Relaxed structures from a DFT study of Co on Si's site at the 30° Shockley partial in Si (Fd-3m)

They can include metastable forms and reference structures, such as a clean host or a free molecule. Learned potentials proposed many of the starting structures, and made any amorphous part.

The defect in the dipole's cell (CoSi575, charge +1), relaxed in r2SCAN:
576
Lattice="20.5541 -18.8822 0.9265 19.5229 18.8822 -0.7957 0 0 15.3992" pbc="T T T"
Si 11.987 9.03 -0.321
Si 27.573 9.81 -0.256
Si 16.497 5.892 -0.151
Si 25.391 6.663 -0.156
Si 25.365 9.013 -0.178
Si 14.226 9.813 -0.211
Si 14.248 12.183 -0.2
Si 16.551 3.534 -0.08
Si 23.178 5.88 -0.113
Si 18.724 6.669 -0.12
Si 18.703 9.027 -0.143
Si 20.928 9.807 -0.136
Si 20.934 12.164 -0.115
Si 23.154 12.948 -0.137
Si 16.489 12.957 -0.131
Si 16.544 15.32 -0.066
Si 23.187 15.305 -0.076
Si 21.029 2.742 -0.032
Si 23.241 3.528 -0.048
Si 18.787 16.107 -0.036
Si 12.376 -0.411 0.141
Si 18.926 -0.394 0.093
Si 25.759 -0.375 0.112
Si 14.549 0.39 0.072
Si 21.136 0.388 0.082
Si 28.024 0.432 0.101
Si 19.054 -2.748 0.186
Si 12.421 -2.78 0.265
Si 25.794 -2.727 0.28
Si 28.086 -6.654 0.408
Si 10.287 -6.037 0.434
Si 10.281 -3.728 0.433
Si 30.315 -5.829 0.509
Si 30.322 -3.436 0.455
Si 8.049 -6.737 0.555
Si 5.872 -2.776 0.664
Si 32.581 -2.692 0.745
Si 5.942 -0.394 0.837
Si 3.775 0.41 0.925
Si 32.679 -0.302 1.005
Si 39.517 -0.407 1.053
Si 37.317 0.406 1.096
Si 4.058 2.764 1.152
Si 6.327 3.53 1.235
Si 6.373 5.894 1.315
Si 33.087 3.562 1.416
Si 33.122 5.913 1.475
Si 8.623 6.647 1.517
Si 28.717 6.685 1.622
Si 28.696 9.031 1.637
Si 10.87 9.84 1.577
Si 9.178 -0.625 1.71
Si 10.946 2.694 1.678
Si 13.133 5.88 1.679
Si 15.351 9.035 1.729
Si 31 2.483 1.756
Si 13.171 3.517 1.763
Si 26.578 3.527 1.82
Si 19.844 5.882 1.815
Si 26.515 5.881 1.756
Si 15.363 6.671 1.757
Si 22.062 6.663 1.809
Si 22.037 9.016 1.787
Si 17.584 9.813 1.777
Si 24.254 9.796 1.753
Si 24.252 12.146 1.77
Si 17.598 12.175 1.797
Si 19.829 12.954 1.817
Si 17.683 2.746 1.868
Si 24.37 2.742 1.877
Si 19.902 3.527 1.879
Si 19.877 15.312 1.883
Si 22.104 16.106 1.87
Si 15.599 -0.398 2.045
Si 22.295 -0.397 1.996
Si 11.24 0.367 2.037
Si 17.807 0.393 2.012
Si 24.51 0.389 1.971
Si 17.96 -16.108 2.079
Si 20.187 -15.312 2.063
Si 20.242 -12.953 2.144
Si 20.185 -3.531 2.119
Si 15.727 -2.753 2.131
Si 22.406 -2.75 2.128
Si 29.248 -0.174 2.148
Si 15.812 -12.173 2.196
Si 22.473 -12.167 2.162
Si 15.818 -9.818 2.227
Si 22.496 -9.803 2.195
Si 18.035 -9.028 2.189
Si 24.732 -9.018 2.244
Si 18.016 -6.672 2.18
Si 24.733 -6.647 2.228
Si 13.57 -5.907 2.241
Si 20.236 -5.887 2.172
Si 13.527 -3.553 2.192
Si 26.968 -3.457 2.239
Si 11.388 -9.071 2.348
Si 26.973 -5.843 2.309
Si 9.166 -2.885 2.323
Si 29.223 -2.599 2.341
Si 29.196 -9.852 2.402
Si 11.375 -6.731 2.369
Si 31.436 -6.659 2.462
Si 6.942 -5.963 2.497
Si 6.958 -3.623 2.539
Si 33.676 -5.888 2.63
Co 31.372 0.424 2.638
Si 33.711 -3.512 2.683
Si 7.246 0.365 2.687
Si 35.972 -2.762 2.779
Si 2.702 -0.407 2.842
Si 0.508 0.403 2.887
Si 36.126 -0.397 2.961
Si 33.931 0.495 2.993
Si 7.472 2.705 3.144
Si 34.204 2.816 3.311
Si 32.023 6.703 3.415
Si 9.744 3.432 3.534
Si 29.838 3.609 3.52
Si 9.749 5.824 3.476
Si 29.808 5.943 3.535
Si 11.987 9.031 3.53
Si 11.985 6.649 3.577
Si 14.221 9.825 3.637
Si 27.587 9.797 3.585
Si 14.236 12.202 3.647
Si 14.318 2.737 3.73
Si 16.493 5.886 3.699
Si 23.186 5.88 3.732
Si 18.72 6.667 3.729
Si 25.399 6.668 3.683
Si 18.703 9.026 3.705
Si 25.37 9.018 3.667
Si 20.928 9.807 3.713
Si 20.94 12.166 3.732
Si 23.164 12.949 3.709
Si 16.479 12.967 3.717
Si 21.034 2.743 3.813
Si 27.668 2.754 3.765
Si 16.544 3.527 3.771
Si 23.244 3.526 3.793
Si 16.525 15.331 3.785
Si 23.209 15.307 3.767
Si 18.767 16.111 3.813
Si 18.963 -0.393 3.928
Si 25.556 -0.397 3.94
Si 21.171 0.39 3.913
Si 27.747 0.39 3.883
Si 21.268 -16.113 3.982
Si 16.89 -15.294 4.026
Si 23.511 -15.319 4.009
Si 19.061 -2.748 4.033
Si 12.225 -0.429 4.046
Si 14.44 0.386 3.952
Si 23.572 -12.96 4.089
Si 16.921 -12.943 4.107
Si 19.139 -12.16 4.077
Si 19.149 -9.805 4.111
Si 21.373 -9.025 4.116
Si 21.356 -6.669 4.105
Si 16.903 -5.892 4.105
Si 23.583 -5.891 4.136
Si 16.851 -3.538 4.055
Si 23.536 -3.535 4.074
Si 12.414 -2.775 4.122
Si 25.76 -2.741 4.119
Si 25.815 -12.186 4.157
Si 12.507 -9.844 4.241
Si 25.842 -9.818 4.182
Si 14.71 -9.034 4.16
Si 14.692 -6.683 4.154
Si 28.08 -9.039 4.3
Si 28.089 -6.659 4.258
Si 10.244 -5.918 4.29
Si 10.223 -3.556 4.295
Si 30.336 -3.467 4.302
Si 8.047 -6.736 4.404
Si 30.324 -5.85 4.359
Si 5.914 -2.796 4.505
Si 32.601 -2.729 4.613
Si 6.122 -0.433 4.625
Si 3.912 0.392 4.727
Si 32.826 -0.374 4.874
Si 39.431 -0.4 4.904
Si 37.212 0.41 4.947
Si 30.724 0.636 4.861
Si 4.077 2.755 4.99
Si 6.341 3.52 5.069
Si 6.381 5.888 5.156
Si 33.104 3.621 5.252
Si 33.127 5.955 5.327
Si 8.627 6.646 5.362
Si 10.871 9.839 5.43
Si 10.921 2.68 5.544
Si 30.899 2.869 5.456
Si 13.125 5.87 5.533
Si 28.711 6.684 5.498
Si 28.695 9.029 5.498
Si 13.158 3.501 5.618
Si 26.503 5.897 5.61
Si 15.358 6.665 5.605
Si 15.349 9.032 5.572
Si 22.037 9.016 5.634
Si 17.584 9.81 5.622
Si 24.254 9.793 5.601
Si 24.248 12.143 5.623
Si 17.601 12.173 5.638
Si 17.687 2.747 5.714
Si 24.35 2.745 5.732
Si 19.905 3.528 5.725
Si 26.547 3.548 5.67
Si 19.846 5.883 5.661
Si 22.065 6.662 5.654
Si 19.832 12.955 5.66
Si 19.882 15.315 5.72
Si 22.112 16.107 5.706
Si 28.885 -0.394 5.838
Si 17.833 0.394 5.833
Si 17.94 -16.115 5.941
Si 20.171 -15.318 5.918
Si 15.634 -0.399 5.851
Si 22.259 -0.399 5.87
Si 24.459 0.393 5.857
Si 20.229 -12.959 5.996
Si 15.818 -12.153 6.044
Si 22.46 -12.174 6.014
Si 22.483 -9.814 6.046
Si 18.038 -9.022 6.041
Si 18.015 -6.669 6.033
Si 20.234 -5.887 6.024
Si 13.534 -3.556 6.04
Si 20.181 -3.532 5.971
Si 15.732 -2.753 5.972
Si 22.4 -2.751 5.98
Si 11.091 0.348 5.987
Si 15.821 -9.804 6.078
Si 24.716 -9.037 6.096
Si 24.708 -6.676 6.077
Si 13.575 -5.91 6.083
Si 26.907 -3.528 6.081
Si 11.388 -9.074 6.171
Si 11.378 -6.736 6.169
Si 26.94 -5.891 6.156
Si 29.14 -2.721 6.16
Si 29.197 -9.853 6.251
Si 31.438 -6.661 6.32
Si 9.142 -2.876 6.301
Si 6.937 -5.967 6.35
Si 6.942 -3.628 6.417
Si 33.676 -5.884 6.493
Si 33.718 -3.508 6.57
Si 35.975 -2.755 6.646
Si 2.748 -0.404 6.627
Si 7.087 0.392 6.638
Si 0.544 0.403 6.678
Si 36.079 -0.387 6.859
Si 33.85 0.456 6.947
Si 9.139 -0.623 6.954
Si 7.444 2.722 7.013
Si 34.138 2.796 7.165
Si 9.742 5.829 7.329
Si 32.022 6.723 7.277
Si 9.729 3.441 7.39
Si 29.829 3.572 7.438
Si 29.82 5.922 7.414
Si 11.981 6.648 7.428
Si 11.988 9.028 7.379
Si 27.574 9.807 7.432
Si 16.499 5.892 7.547
Si 25.388 6.67 7.539
Si 25.364 9.018 7.52
Si 14.226 9.815 7.483
Si 14.249 12.186 7.494
Si 14.333 2.737 7.577
Si 27.647 2.77 7.6
Si 16.554 3.534 7.62
Si 23.232 3.53 7.649
Si 23.177 5.882 7.585
Si 18.727 6.669 7.578
Si 18.704 9.027 7.553
Si 20.93 9.806 7.562
Si 20.935 12.165 7.581
Si 23.156 12.947 7.56
Si 16.491 12.958 7.562
Si 16.55 15.319 7.628
Si 23.187 15.305 7.619
Si 27.79 0.423 7.736
Si 21.024 2.743 7.667
Si 18.791 16.109 7.658
Si 21.278 -16.116 7.823
Si 23.521 -15.325 7.847
Si 12.38 -0.411 7.842
Si 18.923 -0.394 7.791
Si 25.598 -0.399 7.784
Si 14.555 0.389 7.774
Si 21.131 0.389 7.779
Si 16.846 -15.311 7.879
Si 23.576 -12.965 7.933
Si 19.126 -12.171 7.929
Si 16.844 -3.533 7.907
Si 23.53 -3.537 7.926
Si 19.054 -2.748 7.885
Si 16.902 -12.954 7.957
Si 25.819 -12.195 8.001
Si 19.143 -9.813 7.962
Si 25.84 -9.826 8.03
Si 14.706 -9.03 8.013
Si 21.368 -9.031 7.968
Si 14.683 -6.68 8.008
Si 21.353 -6.673 7.956
Si 16.895 -5.888 7.957
Si 23.579 -5.894 7.987
Si 12.423 -2.78 7.965
Si 25.755 -2.749 7.971
Si 12.492 -9.815 8.097
Si 28.081 -6.666 8.109
Si 10.289 -6.039 8.133
Si 10.283 -3.729 8.132
Si 28.079 -9.045 8.15
Si 8.051 -6.74 8.249
Si 30.316 -5.845 8.209
Si 30.316 -3.457 8.158
Si 5.873 -2.78 8.361
Si 32.584 -2.713 8.497
Si 5.941 -0.397 8.529
Si 3.773 0.41 8.612
Si 39.516 -0.404 8.72
Si 37.316 0.409 8.76
Si 4.057 2.762 8.848
Si 32.78 -0.367 8.912
Si 6.327 3.529 8.933
Si 6.372 5.893 9.014
Si 33.103 3.617 9.136
Si 33.13 5.954 9.181
Si 8.622 6.646 9.216
Si 28.697 6.723 9.337
Si 28.687 9.057 9.345
Si 10.871 9.837 9.278
Si 9.177 -0.626 9.411
Si 10.947 2.693 9.378
Si 30.9 2.876 9.387
Si 13.134 5.88 9.38
Si 15.353 9.034 9.424
Si 13.173 3.516 9.463
Si 26.546 3.547 9.529
Si 19.846 5.883 9.516
Si 26.503 5.898 9.46
Si 15.365 6.67 9.455
Si 22.066 6.663 9.512
Si 22.039 9.017 9.487
Si 17.586 9.811 9.473
Si 24.256 9.798 9.455
Si 24.252 12.147 9.47
Si 17.601 12.172 9.492
Si 19.831 12.954 9.513
Si 17.686 2.747 9.57
Si 24.35 2.746 9.581
Si 19.905 3.527 9.583
Si 19.882 15.312 9.578
Si 22.107 16.106 9.567
Si 15.606 -0.397 9.748
Si 22.269 -0.398 9.708
Si 28.815 -0.382 9.709
Si 11.239 0.366 9.736
Si 17.816 0.394 9.717
Si 24.469 0.392 9.692
Si 17.951 -16.113 9.778
Si 20.179 -15.317 9.758
Si 20.235 -12.959 9.842
Si 20.18 -3.532 9.82
Si 15.73 -2.751 9.832
Si 22.398 -2.752 9.832
Si 15.818 -12.153 9.9
Si 22.466 -12.177 9.86
Si 15.821 -9.804 9.927
Si 22.484 -9.817 9.895
Si 18.037 -9.022 9.89
Si 24.717 -9.04 9.944
Si 18.016 -6.669 9.88
Si 24.706 -6.678 9.927
Si 13.572 -5.904 9.942
Si 20.233 -5.887 9.873
Si 13.53 -3.55 9.893
Si 26.898 -3.53 9.935
Si 26.937 -5.893 10.007
Si 9.166 -2.887 10.023
Si 29.121 -2.71 10.018
Si 30.881 0.611 9.969
Si 29.196 -9.855 10.103
Si 11.387 -9.064 10.052
Si 11.376 -6.726 10.071
Si 31.444 -6.664 10.163
Si 6.945 -5.971 10.198
Si 6.958 -3.628 10.239
Si 33.692 -5.906 10.337
Si 33.74 -3.542 10.399
Si 7.24 0.364 10.385
Si 36.005 -2.773 10.484
Si 2.703 -0.406 10.528
Si 0.51 0.404 10.568
Si 36.28 -0.418 10.684
Si 34.121 0.394 10.747
Si 7.47 2.704 10.843
Si 34.2 2.766 10.998
Si 32.029 6.717 11.13
Si 9.743 3.431 11.233
Si 9.748 5.824 11.176
Si 11.987 9.03 11.231
Si 29.801 3.709 11.289
Si 29.793 6.016 11.267
Si 11.984 6.648 11.278
Si 14.226 9.813 11.338
Si 27.588 9.795 11.305
Si 14.319 2.737 11.431
Si 16.493 5.888 11.399
Si 23.188 5.881 11.439
Si 18.721 6.668 11.43
Si 25.4 6.673 11.395
Si 18.703 9.027 11.405
Si 25.37 9.022 11.373
Si 20.929 9.808 11.413
Si 14.248 12.182 11.351
Si 20.94 12.167 11.431
Si 23.164 12.95 11.41
Si 16.49 12.953 11.419
Si 21.037 2.744 11.521
Si 27.661 2.768 11.452
Si 16.545 3.528 11.472
Si 23.248 3.527 11.508
Si 16.546 15.312 11.485
Si 23.209 15.308 11.468
Si 18.784 16.107 11.514
Si 18.971 -0.39 11.64
Si 21.181 0.392 11.638
Si 27.716 0.405 11.619
Si 21.269 -16.114 11.677
Si 16.879 -15.307 11.727
Si 23.512 -15.32 11.705
Si 19.064 -2.745 11.738
Si 12.225 -0.428 11.746
Si 25.542 -0.396 11.658
Si 14.441 0.387 11.652
Si 16.918 -12.952 11.804
Si 23.572 -12.961 11.788
Si 19.136 -12.167 11.777
Si 19.146 -9.81 11.811
Si 21.37 -9.029 11.817
Si 21.352 -6.672 11.806
Si 16.906 -5.888 11.807
Si 23.578 -5.894 11.838
Si 16.854 -3.535 11.757
Si 23.53 -3.538 11.779
Si 12.414 -2.775 11.822
Si 25.75 -2.745 11.826
Si 25.815 -12.187 11.856
Si 12.51 -9.834 11.948
Si 25.841 -9.819 11.882
Si 14.714 -9.026 11.863
Si 14.695 -6.677 11.856
Si 28.081 -9.04 12
Si 28.09 -6.66 11.956
Si 10.244 -5.917 11.993
Si 10.222 -3.555 11.996
Si 30.341 -3.453 11.996
Si 8.048 -6.737 12.114
Si 30.327 -5.841 12.051
Si 5.913 -2.797 12.205
Si 32.631 -2.739 12.316
Si 6.114 -0.433 12.324
Si 3.902 0.392 12.428
Si 30.952 0.601 12.425
Si 33.014 -0.411 12.646
Si 39.496 -0.408 12.615
Si 37.311 0.404 12.662
Si 4.075 2.755 12.69
Si 6.339 3.52 12.768
Si 33.135 3.605 12.95
Si 6.381 5.889 12.856
Si 33.145 5.943 13.026
Si 30.943 2.842 13.118
Si 8.627 6.647 13.062
Si 10.87 9.846 13.129
Si 10.919 2.68 13.243
Si 13.124 5.87 13.233
Si 28.7 9.024 13.227
Si 13.156 3.501 13.317
Si 26.513 5.891 13.318
Si 15.358 6.663 13.307
Si 28.724 6.675 13.254
Si 15.35 9.028 13.276
Si 22.036 9.017 13.336
Si 17.584 9.808 13.326
Si 24.253 9.795 13.306
Si 24.247 12.144 13.326
Si 17.603 12.169 13.344
Si 17.687 2.748 13.416
Si 24.372 2.742 13.443
Si 19.906 3.529 13.429
Si 26.571 3.543 13.386
Si 19.846 5.884 13.363
Si 22.064 6.664 13.358
Si 19.834 12.953 13.363
Si 19.885 15.311 13.426
Si 22.114 16.107 13.411
Si 29.027 -0.343 13.471
Si 17.831 0.395 13.537
Si 17.958 -16.112 13.633
Si 20.182 -15.313 13.616
Si 15.633 -0.398 13.552
Si 22.297 -0.393 13.595
Si 24.513 0.393 13.604
Si 20.236 -12.955 13.695
Si 15.827 -12.152 13.744
Si 22.466 -12.169 13.714
Si 22.488 -9.809 13.745
Si 18.041 -9.02 13.742
Si 18.019 -6.666 13.735
Si 20.238 -5.884 13.727
Si 13.533 -3.556 13.741
Si 20.188 -3.528 13.675
Si 15.732 -2.753 13.673
Si 22.409 -2.747 13.69
Si 11.087 0.348 13.686
Si 15.826 -9.803 13.778
Si 24.722 -9.029 13.795
Si 24.718 -6.665 13.776
Si 13.575 -5.91 13.785
Si 26.927 -3.507 13.78
Si 29.161 -2.685 13.849
Si 11.389 -9.073 13.878
Si 11.378 -6.735 13.873
Si 26.952 -5.875 13.853
Si 29.198 -9.851 13.952
Si 31.438 -6.651 14.018
Si 9.14 -2.875 14.001
Si 6.935 -5.964 14.055
Si 6.94 -3.625 14.119
Si 33.686 -5.902 14.195
Si 33.733 -3.534 14.255
Si 35.993 -2.768 14.339
Si 2.756 -0.404 14.343
Si 7.081 0.392 14.339
Si 0.557 0.402 14.403
Si 36.195 -0.409 14.568
Si 34.005 0.421 14.634
Si 9.134 -0.621 14.653
Si 7.441 2.722 14.713
Si 34.179 2.781 14.855
Si 9.741 5.829 15.029
Si 32.034 6.705 14.973
Si 9.727 3.441 15.089
Si 29.869 5.819 15.137
Si 11.98 6.649 15.127
Si 29.947 3.422 15.206
Si 14.33 2.737 15.276
Si 27.711 2.754 15.297
Si 21.283 -16.113 15.524
Si 23.524 -15.321 15.549
Si 16.869 -15.309 15.576
Si 23.579 -12.961 15.633
Si 19.135 -12.165 15.629
Si 16.844 -3.534 15.607
Si 23.559 -3.52 15.63
Si 16.915 -12.953 15.655
Si 25.822 -12.19 15.702
Si 19.151 -9.807 15.662
Si 25.845 -9.82 15.73
Si 14.708 -9.035 15.713
Si 21.376 -9.022 15.668
Si 14.683 -6.684 15.708
Si 21.366 -6.663 15.656
Si 16.895 -5.889 15.657
Si 23.596 -5.879 15.688
Si 12.496 -9.828 15.796
Si 28.081 -9.037 15.85
